First-principles data

When a Si vacancy near the interface of SiO2 on the polar faces of 4H-SiC (model 4) (site bound to 4 C in 4H-SiC, 3.8 Å from interface 2, where its (0001̄) carbon face meets SiO₂) is calculated with HSE06 hybrid DFT (remark: one site in one model; the defect moves or rebonds away from this site; this method missed its lab check), the C1̄3 Fermi contact hyperfine constant A_iso of the most spin-polarized atom, charge state +1 is 159.2 MHz.